reaction SiH2I2* → SiH2I* + I* on Si-terminated PtSi(011) (axes b < a < c) precovered with 4.4 PF3 per nm², 1.58 nm² cell by rev-vdW-DF2 (remark: this method missed its lab check on clean surfaces' barriers; the layer rearranges into a lower form than its reference; an adsorbed state may be short-lived; the surface itself rearranges; the layer rearranges into a higher form than its reference, and a lower one may exist; the layer has a lower arrangement that the search missed; the search may have missed a lower arrangement of the layer) → reverse activation barrier from the separately adsorbed products 1.21 eV
Ge(100)-2×1 surface saturated with H–Ge–Ge–OH dimers, all oriented the same way within a row, surface Ge atom (bonded to 3 Ge, and to Cl of the adsorbate; 1.7 Å below the adsorbate-free surface's top heavy atom) beside reacted Cl2 (split into Cl (on Ge) and Cl (with no bond to the surface)), coverage 0.78 per nm² by r2SCAN ΔSCF on r2SCAN+rVV10 geometries (remark: a 3p hole stands in for the 3d one; other products may be lower) → core-level Ge 3d5/2 binding energy (from the vacuum level of the adsorbate-free surface, calibrated to one measured line) 34.37 eV, core-level Ge 3d5/2 binding-energy shift (relative to the substrate's own line) 0.52 eV, initial-state part of the Ge 3d5/2 shift (relative to the substrate's own line) 0.39 eV, final-state (screening) part of the Ge 3d5/2 shift (relative to the substrate's own line) 0.13 eV